C14H19NO5S in P2_1, no. 4 | r2SCAN+rVV10 shifted to the HSE06 gap | 589 nm refractive index for polarization 27° off the c-axis 1.59 | real part of the refractive index for E ∥ b at 589 nm 1.68 | refractive index at 589 nm in a direction 29° from the a axis 1.71
CaTiAs in P4/nmm | r2SCAN | absolute value of the nuclear quadrupole coupling constant of titanium 14.1 MHz | highest Ti NQR frequency 2.99 MHz | electric field gradient (EFG) Vzz at arsenic nuclei 3.96 ×10²¹ V/m² | electric field gradient asymmetry η at the arsenic nucleus 0.13 | absolute value of the nuclear quadrupole coupling constant of arsenic 29.8 MHz | highest As NQR frequency 14.9 MHz
Ni5Rh4 in I4/mmm, no. 139 | r2SCAN | mean net atomic charge of Ni from Bader analysis 0.14 e | mean net atomic charge of Rh from Bader analysis -0.17 e
MnCoAs in P-62m, no. 189 | r2SCAN | calculated bandgap 0.00 eV
ZnMnBr4 in R-3m, no. 166 | r2SCAN+U+rVV10 shifted to the HSE06 gap | refractive index for 589 nm light polarised normal to the c axis 2.06 | refractive index at 589 nm for light polarized along c 2.01
CuPtF6 in Cc, no. 9 | r2SCAN | electron mass 16° off the [101] direction 6.7 mₑ | b-axis electron effective mass 18 mₑ | electron mass 18° off the [10−1] direction 20 mₑ
FeCo4Ni4 in I4/mmm, no. 139 | r2SCAN | L* (CIELAB colour) 83 | CIE a* 1 | b* value 0.00 | chroma (C*ab) 1
Ba4PdP2 in I-42d, no. 122 | r2SCAN+rVV10 | Pugh's ratio B/G 1.79 | longitudinal sound velocity 3.38 km s⁻¹ | shear wave velocity 1.91 km s⁻¹ | vm 2.13 km s⁻¹ | Debye temperature TD 198 K | minimal lattice thermal conductivity (k_min) 0.39 W/m·K
L21 YbPd2Sn | r2SCAN | imaginary part of the interband dielectric function at 3 eV 7.5 | imaginary part of the interband dielectric function at 5 eV 8.2
NaCa3MgFeSi4O14 in P1, no. 1 | r2SCAN+U | absolute value of the nuclear quadrupole coupling constant of magnesium 3.68 MHz | highest Mg NQR frequency 0.991 MHz | electric field gradient (EFG) Vzz at iron nuclei 4.50 ×10²¹ V/m² | electric field gradient asymmetry η at the iron nucleus 0.20
orthorhombic Dy2TiO5 | r2SCAN | single-crystal elastic constant C44 103 GPa | single-crystal elastic constant C55 61.0 GPa | single-crystal elastic constant C66 74.0 GPa
EuS in Pm-3m | r2SCAN | imaginary part of the interband dielectric function at 3 eV 5.2 | imaginary part of the interband dielectric function at 5 eV 4.8
C10H12N2 in P2_1/c, no. 14 | r2SCAN+rVV10 | E_form -0.05 eV atom⁻¹
Fe5Co6Al in Immm | r2SCAN | average atomic basin volume of iron from Bader analysis 10.9 Å³ | average atomic basin volume of cobalt from Bader analysis 12.8 Å³ | average atomic basin volume of aluminum from Bader analysis 5.9 Å³
LiMg3(PO4)(P2O7) in Pnma, no. 62 | r2SCAN | mean net atomic charge of Li from Bader analysis 0.91 e | mean net atomic charge of Mg from Bader analysis 1.78 e | mean net atomic charge of P from Bader analysis 3.89 e | mean net atomic charge of O from Bader analysis -1.63 e
InV9S12 in R-3 | r2SCAN | effective mass of conduction electrons within the a–b plane 6.3 mₑ | electron m* (∥ c) 6.3 mₑ